Computed values

crystal & system & theory & remark & result \\
\hline
single copper adatom on Ru(0001) whose surface layer is a quarter In & - & PBEsol & not checked against measurements; the added element's arrangement is assumed & E_d (hopping, easiest direction) 0.634 eV \\
dissociation step *COH → *OH + *C on the (211) facet of Ir & - & rev-vdW-DF2 & - & TS C···O distance (bond cleavage) 2.06 Å; imaginary frequency of the transition state (magnitude, rigid slab) 260 1/cm; q_Bader(ads) at the TS -0.72 e; change in forward activation energy on including zero-point energy -0.08 eV \\
COOH adsorbed on Si-terminated t-WSi2(112) & - & optB88-vdW//rev-vdW-DF2 & the same calculation in rev-vdW-DF2 missed its lab check & formation energy referenced to gas-phase H2O, CH4 and H2 1.24 eV \\
TiCl4 adsorbed on the fluorinated m-HfO2(-111) surface with a surface F density of 18.3 nm⁻² & associative (non-dissociative) adsorption at 0.76 nm⁻² & ωB97M-V//r²SCAN+rVV10 & not checked against measurements; partly dissociated, with a bond stretched by over 18%; the surface is metastable, as it has a lower form; a bond of the surface opens & E_ad (negative values indicate attraction to the surface) -1.10 eV \\
gaseous SeMe(NHMe) & name: methyl(methylamido)selenium & PBE0-D3(BJ)//ωB97X-D3(BJ) & not checked against measurements; the ion is at best metastable & adiabatic electron affinity (AEA) with the anion as a loose complex of fragments -0.03 eV; negative-ion vertical detachment energy (ion made up of loosely held fragments) 2.12 eV \\
anatase (titania) & interstitial molybdenum atom & DD-RSH-CAM & this charge state isn't settled & minimum Mo–O interatomic distance in charge state +6 1.74 Å; minimum Mo–O interatomic distance in charge state +5 1.73 Å; minimum Mo–O interatomic distance in charge state +4 1.88 Å; minimum Mo–O interatomic distance in charge state +3 1.89 Å; minimum Mo–O interatomic distance in charge state +2 2.02 Å \\
dissociative (e,2e) reaction of gas-phase H2SO4 leading to neutral HOSO3 and the H⁺ ion & parent molecule: sulfuric acid & r²SCAN-D4//ωB97X-D3(BJ) & not checked against measurements & thermochemical threshold at 0 K 17.85 eV \\
decomposition of surface-bound N2 to 2 surface-bound nitrogen atoms on Rh(111) already carrying 6.0 N per nm² & surface cell area 1.01 nm² & harmonic transition-state theory on r²SCAN+rVV10//rev-vdW-DF2 & the same calculation in rev-vdW-DF2 missed its lab check on clean surfaces' barriers; the layer has a lower arrangement that the search missed; the slab's lower magnetic state isn't used & log10(k_f/s⁻¹) at 200 °C -21.1; log10(k_f/s⁻¹) at 300 °C -15.4; log10(k_f/s⁻¹) at 400 °C -11.4; common logarithm of the reaction probability per surface collision from the gas phase at 300 °C, layer blocking not included -24.9 \\
Si_db + H (site back-bonded to three Si) near the interface of a HfO2 film on a Si(001) substrate & depth 0.7 Å in the Si, lower (001) face against HfO2, interface 2 & HISS & one site in one model; a lower structure may be missing; the same calculation in HSE06 missed its lab check & E_bind of H (isolated-atom reference, positive = stable against loss of the atom), same charge 0 with and without the atom 3.50 eV; energy gained on binding a free hydrogen atom when the Fermi level lies at the valence band maximum of silicon 3.47 eV; hydrogen binding energy referenced to the free atom for a Fermi level in the middle of the silicon band gap (positive when bound) 3.10 eV; energy gained on binding a free hydrogen atom when the Fermi level lies at the conduction band minimum of silicon 2.40 eV \\
gaseous SnCl2(OH) & name: dichloro(hydroxo)tin & ωB97M-V//ωB97X-D3(BJ) & - & cation energy change on optimisation from the neutral molecule's geometry -1.02 eV; anion relaxation energy (E_relaxed − E_neutral geometry) -0.85 eV \\
one Fe atom on free-standing monolayer 1T-HfS2 with one S vacancy in the upper face & at the transition state for passing through & r²SCAN+rVV10 & - & h above the central plane of the sheet -0.10 Å; net Bader charge of Fe -0.05 e; shortest Fe-S distance 2.38 Å; shortest Fe-Hf distance 2.48 Å; energy required to deform the sheet 0.39 eV \\
SiHCl3 adsorbed on bare α-quartz SiO2(0001) with siloxane-bridge termination & associative (non-dissociative) adsorption at 0.70 nm⁻² & rev-vdW-DF2//r²SCAN+rVV10 & not checked against measurements & E_ad (negative values indicate attraction to the surface) -0.30 eV \\
pristine (111) facet of Cu & ordered monolayer of the alcohol C4H10O (R-OH → RO* + ½ H2, R = butyl) & r²SCAN+rVV10 on rev-vdW-DF2 geometries & this kind of calculation missed its lab check & grafting density giving the lowest per-molecule energy (of 3.64, 4.55 and 5.21) 3.64 molecules/nm² \\
HF-induced splitting of Si(OSiH3)(OH)2-OSiH3 (SiO2 model cluster) at its Si–O bond under aqueous conditions & no further explicit waters, etchant at 1 mol/L, associative path & LC-ωPBE-D3(BJ)/SMD//B3LYP-D4 & this method missed its lab check; the change with temperature is unreliable & common logarithm of the transition-state theory (TST) rate per bond per second in 1 molar etchant at 80 °C -3.3 \\
loss of OH from gas-phase CoCl(OH)⁺ to form CoCl⁺ & - & ωB97M-V//ωB97X-D3(BJ) & not checked against measurements & fragmentation energy at 0 K 2.62 eV \\
hydrogen interstitial defect in amorphous In-Ga-Zn oxide of metal composition In:Ga:Zn = 10:1:1 & 177-atom supercell, sample 7, E_F at the CBM, referenced to ½H2 & HSE06 (relaxed in HSE06) & a learned potential made the glass; not checked against measurements & defect formation energy at the lowest-energy site (q = -1, only the hydride counted for q = -1) 0.49 eV \\